Simulation summary

- alpha-diplatinum silicide, Bi substitutional on Si (Bi_Si), sublattice concentration 1/8: PBEsol a-axis lattice constant 3.938 Å, unit cell dimension c 6.202 Å, average nearest-neighbor distance at the 8-coordinate dopant site 2.705 Å, change in cell volume per atom 4.832 %
- Ruddlesden–Popper cesium tetrachlorocadmate: SevenNet-l3i5 (machine-learned potential) shear modulus (VRH average) 4.31 GPa, Hill-averaged Young's modulus 11.87 GPa, elastic tensor component C11 30.44 GPa, elastic tensor component C12 8.13 GPa, elastic tensor component C13 9.66 GPa, elastic tensor component C33 29.61 GPa
- LaAlO3 [Imma], neutral O vacancy (site 1 of 2), 40-atom cell: PBEsol average outward displacement of the defect's nearest neighbors 0.000 Å, largest host-atom relaxation distance 0.087 Å
- Ta2WMoC4 (tantalum tungsten molybdenum carbide) [Amm2, orthorhombic], neutral C-site vacancy (V_C) (next to 1 Mo, 3 Ta and 2 W), 24-atom host supercell: r²SCAN average outward displacement of the defect's nearest neighbors 0.037 Å, largest host-atom relaxation distance 0.045 Å
- alpha-cristobalite SiO2 [P41212], (001) surface, 8.9 Å film: CHGNet 0.3.0 (machine-learned potential) surface energy per unit area 1.86 J/m^2; vs expt.: SiO2 (amorphous): mean surface energy = 0.27 J/m² (surface enthalpy)
- HfZrSe2Te2 [Pm, monoclinic], 2D slab, 1-layer: PET-OMat-S (machine-learned potential) (remark: doubtful: it includes the strain energy of another functional's geometry) formation energy -1.10 eV per atom
- In-Sn compound InSn, thin film exposing the (010) face, ~10 Å thick ({110} of the parent cubic lattice), outermost In replaced by Tl: PBEsol (remark: doubtful) density of states within about 0.2 eV of the Fermi energy 0.540 states/eV per atom
- MgAg2Al [Fm-3m], (110) surface, 4.6 Å film: PBE density of states within about 0.2 eV of the Fermi energy 0.297 states/eV per atom
- Ga2AsSb [P3m1, trigonal], (11-20)-oriented surface, t_film = 6.2 Å: r²SCAN mean nearest-neighbor separation 2.488 Å, z_max − z_min of the slab's atomic positions 4.843 Å, shortest interatomic distance 2.411 Å
- half-Heusler NiMnSb [F-43m, cubic], Cu substitutional on Ni (Cu_Ni), 12.5% Cu doping: PBEsol (remark: doubtful: the average over energy may be far from the value at the Fermi level itself, and can even change the other way) spin polarization near the Fermi level 56.17 %
- L10 CuNi, (110)-oriented surface, t_film = 12.2 Å: PBEsol surface energy per unit area 2.30 J/m^2
- wurtzite indium phosphide [P63mc, hexagonal], neutral In on the P site (In_P), 36-atom supercell, In-rich conditions: PBE (remark: doubtful) E_form 2.01 eV
- In2TeS [Pmn21, orthorhombic], (110)-oriented surface, t_film = 7.8 Å: PBEsol IP 5.44 eV
- rock-salt barium selenide [Fm-3m, cubic], (001)-oriented surface, t_film = 16.7 Å: r²SCAN surface energy per unit area 0.34 J/m^2
- beta-mercury sulfide [F-43m, cubic], (110)-oriented surface, t_film = 6.2 Å: PET-MAD-S 1.6 (machine-learned potential) surface energy per unit area 0.28 J/m^2
- berndtite (tin disulfide) [P-3m1, trigonal], 2D slab, 1-layer: PBE+D3(BJ) IP 6.76 eV; vs expt.: SnS2 (P-3m1): ionisation energy = 6.44 eV (single crystal, 300 K, slight surface contamination, possible band bending, XPS)